First-principles data

We ran DFT (LDA) on B2 AuLu (space group Pm-3m) and found that its net magnetic moment μ is 0.00 Bohr magnetons per atom.

We ran DD-r2SCANH on V2BeO6 (space group C2) and found that its theoretical band-gap energy is 4.75 eV.

We ran the Bethe-Salpeter equation (on r2SCAN's bands) on Li3Ge4Br11 (space group C2/m) and found that its Eb^BSE (lowest singlet exciton) is 0.450 eV, its first bright exciton energy above S1 is 78 meV, its offset above S1 of the lowest singlet exciton that is not optically dark is 78 meV, its total oscillator strength density of the lowest-lying bright exciton is 0.15 per nm³, its lowest bright exciton oscillator strength for optimally polarised light is 0.4 per nm³ and its E(S1) − E(T1) is 423.2 meV.

When Zn4AgTe4Br (space group R3m) is calculated with DFT-HSE06, the theoretical band-gap energy is 1.94 eV.